DFT results

Calculations on Ag solute at the Σ13 (31-40)/[0001] symmetrical tilt grain boundary of hcp Ru (solute on the Ru site 2.2 Å away from the interface plane, boundary area of 0.83 nm² per solute atom) with r2SCAN (remark: this method missed its lab check) yield a dopant or impurity segregation energy, bulk Ru substitutional site as zero (negative if trapped) of -0.59 eV.